Calculated properties

PdFe₂Mn (P4/mmm), compare: mixture
functional: BEEF-vdW
formation energy calculated with the BEEF-vdW functional: -0.018 eV atom⁻¹
formation energy uncertainty from the BEEF-vdW ensemble: 0.103 eV atom⁻¹
uncertainty in the energy above the competing-phase mixture: 23 meV/atom
proportion of ensemble members predicting it to be more stable than the competing-phase mixture: 0.00 %

Ca2CuIn (I4/mcm)
functional: DFT (r2SCAN)
formation energy per atom: -0.31 eV atom⁻¹

FeCoF₆ (P6/m)
functional: r²SCAN+U
mass per unit volume: 3.11 g/cm^3
E_hull (compound itself excluded from the hull): 23 meV/atom

MgNi4Zn3 (I4/mmm)
functional: hybrid DFT (HSE06)
bulk modulus calculated with the HSE06 hybrid functional: 136 GPa
modulus of rigidity from HSE06: 67 GPa
E (HSE06): 172 GPa

Ca2SnPF3 (P1)
functional: DFT (r2SCAN)
total magnetic moment per atom: 0.00 μ_B/atom

BaRuF5 (P212121), gap: HSE06, wavelength: 589, thickness: 500
functional: r²SCAN with independent particles and HSE06's gap
polarization anisotropy of the absorption onset: 0.00 eV
α(589 nm): 0.00 per μm
theoretical maximum solar cell efficiency for a film 500 nm thick: 5.8 %
independent-particle electronic dielectric constant: 2.93

Ru3As2 (P-1)
functional: r²SCAN+rVV10
V/N: 15.6 Å^3/atom

Co3NiSn2 (P21/m)
functional: DFT (r2SCAN)
formation energy per atom: 0.00 eV atom⁻¹

Al₃RhFe₂ (C2/m)
functional: DFT (r2SCAN)
spin-spiral energy gain over the lowest collinear state: 0.0 meV per magnetic atom
spin rotation per unit length along the spiral propagation direction: 0 ° per nm
angular deviation δθ from collinearity for the nearest twisted spin pair in the magnetic spiral: 0.00 deg

Ga₂RhFe (I4/mmm), double counting: fixed, bands: r2scan, kelvin: 600
functional: r²SCAN+DMFT at 600 K with a fixed double counting, paramagnetic
paramagnetic DMFT band gap: 0.0 eV
largest long-lived local moment along one axis in paramagnetic DMFT: 1.33 μ_B

chalcopyrite GaAgSe₂ (I-42d)
functional: hybrid DFT (HSE06)
calculated band gap: 1.40 eV
expt.: band gap = 1.8 eV

MnPbO₃ (Fd-3m)
functional: r²SCAN+U+rVV10
highest magnetic moment on any atom: 2.60 μ_B
volume magnetization μ_0M: 0.52 T
absolute spin polarisation at the Fermi level: 87 %
energy advantage of parallel spin alignment over the best alternative arrangement: 26.4 meV per magnetic atom

MnLiP (R-3m), transition: Néel
functional: HSE06 fit to orders
paramagnetic Curie temperature θ_p by energy-mapping analysis with HSE06: -2092 K

Sn₂CoO₂F₃ (Pc)
functional: r²SCAN+U+rVV10
calculated band gap: 2.27 eV

SnZrMgO₄ (P-1)
functional: r²SCAN+rVV10
mass per unit volume: 4.64 g/cm^3
E_hull (compound itself excluded from the hull): 161 meV/atom
atomisation energy per atom: 5.99 eV atom⁻¹

SrSiN₂ (P2₁/c)
functional: the RPA on formation and cohesion (on r²SCAN's orbitals)
ΔE_f^RPA: -1.31 eV atom⁻¹
RPA cohesive energy: 5.19 eV atom⁻¹

Zn₄NiMn₂Ba₂Ge₃As₂ (I4/mmm)
functional: DFT (r2SCAN)
formation energy per atom: -0.46 eV atom⁻¹

Ni₃Cr₃V (P2₁/m)
functional: DFT (r2SCAN)
remark: the magnetic order is undecided
highest magnetic moment on any atom: 2.60 μ_B
volume magnetization μ_0M: 0.16 T
absolute spin polarisation at the Fermi level: 14 %

Mn3OsIr8B4 (R3m)
functional: DFT (r2SCAN)
bulk modulus K: 269 GPa

BeMnCaP₂ (P2₁/c)
functional: DFT (r2SCAN)
highest magnetic moment on any atom: 3.71 μ_B
volume magnetization μ_0M: 0.00 T
energy advantage of parallel spin alignment over the best alternative arrangement: -308 meV per magnetic atom

TiPtF₄ (P2₁/c)
functional: r²SCAN+U
remark: the magnetic order is undecided
highest magnetic moment on any atom: 0.06 μ_B
volume magnetization μ_0M: 0.00 T
absolute spin polarisation at the Fermi level: 27 %
energy advantage of parallel spin alignment over the best alternative arrangement: 3 meV per magnetic atom

Nb₂RuO₆ (Pbcn)
functional: DFT (r2SCAN)
V/N: 11.2 Å^3/atom

cubic CaSiO₃ perovskite (Pm-3m)
functional: DFT (r2SCAN)
total magnetic moment per atom: 0.00 μ_B/atom

FeTiAsSe2 (P63/mmc)
functional: r²SCAN+rVV10
formation energy per atom: -0.52 eV atom⁻¹